amorphous InGaZnO4 surface with 6.9 OH groups per nm², band of the torsion of OH bonded to Ga (one mode per cell) at the reacting site after the step O-H* + AlMe3 → O-AlMe2* + CH4, 1.2 nm² cell by rev-vdW-DF2 (remark: such values missed their lab check in r2SCAN+rVV10; one small patch, and a learned potential made the glass; the product may have lower forms) => harmonic wavenumber 363 cm-1
the gas-phase protolysis InH2Cl + H2 → InH3 + HCl by CCSD(T)//ωB97X-D3(BJ) (remark: the same calculation in ωB97M-V missed its lab check on activation energies; its basis overbinds saddles with such heavy atoms, so the barrier is probably too low) => activation enthalpy at 298 K (from separated reactants, singlet path) 123.6 kJ/mol
amorphous In-Ga-O with In:Ga = 2:1, Ga atom (bonded to 5 O; 3.73 Å from the defect) at interstitial H (charge -1; as a hydroxyl; nearest metals Ga at 2.5 Å, In at 2.6 Å, In at 2.7 Å, Ga at 2.8 Å and In at 3.5 Å) by r²SCAN (remark: such values missed their lab check; a learned potential made the glass; it may ionize in a larger cell; metals trap two of the electrons, and in HSE06 such forms are almost never as stable as charge +1; the sign means little, as η is near 1) => quadrupole coupling C_Q of ⁷¹Ga -10.1 MHz, field-gradient asymmetry η 0.99
cubic IrAl in Pm-3m, yttrium diffusing by the vacancy mechanism, on Al's site, paired with a vacancy of Al by PBEsol on r2SCAN geometries (remark: the same calculation in r2SCAN missed its lab check) => activation energy of diffusion at a fixed vacancy concentration 2.20 eV